Calculations on InGa3AlN5 in Cm (+3% [100] uniaxial strain) with PBE yield a cell length a of 11.16 Å, a b-axis lattice constant of 3.252 Å, a cell parameter along the c axis of 8.036 Å, a density of 5.587 g/cc, a mean nearest-neighbour (NN) spacing of 1.973 Å and a shortest N nearest-neighbour distance of 1.914 Å.